First-principles data

With r2SCAN+rVV10, we obtain for monoclinic PuLiNaCl5 in C2/c a distance to the next valence band of its spin of 0.00 eV and a distance to the valence top of the other spin of 2.54 eV.
Calculations on Ba2BiIrO6 in P-1 with r2SCAN yield a distance to the next valence band of its spin of 0.32 eV.
With r2SCAN+U, we obtain for monoclinic NiTl2Li3O6 in C2/m a distance to the next valence band of its spin of 0.50 eV.
With r2SCAN, we obtain for monoclinic Gd5As2O10I in C2/m a distance to the next valence band of its spin of 0.00 eV.
Calculations on monoclinic cobalt metavanadate with r2SCAN+U yield a distance to the next valence band of its spin of 0.07 eV.
Calculations on monoclinic CuBaCsF6 in C2/m with r2SCAN yield a distance to the next valence band of its spin of 0.00 eV.
With r2SCAN, we obtain for tetragonal MnSmSbO in P4/nmm a distance to the next valence band of its spin of 0.00 eV.
With r2SCAN, we obtain for tetragonal V2Cu2BaO8 in I-42d a distance to the next valence band of its spin of 0.00 eV.
With r2SCAN+rVV10, we obtain for rhombohedral UCe3Tl3S8 in R-3m a distance to the next valence band of its spin of 0.00 eV and a distance to the valence top of the other spin of 1.21 eV.
Calculations on tetragonal PaFe2DyO8 in I-4m2 with r2SCAN+U yield a distance to the next valence band of its spin of 0.12 eV.
Calculations on monoclinic IrNiZn2O6 in P21/c with r2SCAN+U yield a distance to the next valence band of its spin of 0.02 eV.
With r2SCAN, we obtain for cubic gadolinium gallium garnet in Ia-3d a distance to the next valence band of its spin of 0.00 eV.
Calculations on monoclinic MnNiCsCl6 in C2 with r2SCAN+U+rVV10 yield a distance to the next valence band of its spin of 0.32 eV.
Calculations on monoclinic CrMgCaO4F in C2/c with r2SCAN+U yield a distance to the next valence band of its spin of 2.09 eV.
With r2SCAN+U, we obtain for orthorhombic VMnNaO4 in Pnma a distance to the next valence band of its spin of 0.00 eV.
Calculations on KPuBr5 in C2/c with r2SCAN+rVV10 yield a distance to the next valence band of its spin of 0.00 eV.
With r2SCAN, we obtain for monoclinic IrCa2Na2O6 in C2/m a distance to the next valence band of its spin of 0.00 eV.
Calculations on monoclinic RbFr4P4 in Cm with r2SCAN+rVV10 yield a distance to the next valence band of its spin of 0.53 eV.
Calculations on monoclinic BiEu4I5 in C2/m with r2SCAN+rVV10 yield a distance to the next valence band of its spin of 0.00 eV.
With r2SCAN+rVV10, we obtain for trigonal Bi2EuCa2 in P-3m1 a distance to the next valence band of its spin of 0.00 eV.
With r2SCAN+U, we obtain for Mg2FeTa2O8 in C2/c a distance to the next valence band of its spin of 0.00 eV and a distance to the valence top of the other spin of 1.21 eV.
With r2SCAN, we obtain for Ag6VF12 in R-3 a distance to the next valence band of its spin of 0.00 eV.
With r2SCAN+U, we obtain for cubic MoTaBa2O6 in Fm-3m a distance to the next valence band of its spin of 0.43 eV.
With r2SCAN+rVV10, we obtain for monoclinic TiCsPo2 in C2/c a distance to the next valence band of its spin of 0.01 eV.
Calculations on GdBiCu2O2Se2 in P4mm with r2SCAN yield a distance to the next valence band of its spin of 0.00 eV.
With r2SCAN, we obtain for Na3CrH7 in Cm a distance to the next valence band of its spin of 0.00 eV.
With r2SCAN+rVV10, we obtain for monoclinic NpPb2NaTe4 in P2/m a distance to the next valence band of its spin of 0.16 eV.
Calculations on CoSnTeO6 in P-31c with r2SCAN+U yield a distance to the next valence band of its spin of 0.04 eV.
Calculations on Na3VSi4O11·H2O in P-1 with r2SCAN+U yield a distance to the next valence band of its spin of 0.03 eV and a distance to the valence top of the other spin of 2.24 eV.
With r2SCAN+rVV10, we obtain for stannite MnCu2GeTe4 a distance to the next valence band of its spin of 0.01 eV.
Calculations on RbFeSeS in C2/m with r2SCAN+rVV10 yield a distance to the next valence band of its spin of 0.13 eV.
Calculations on monoclinic AuZnCuF6 in C2/c with r2SCAN yield a distance to the next valence band of its spin of 0.00 eV.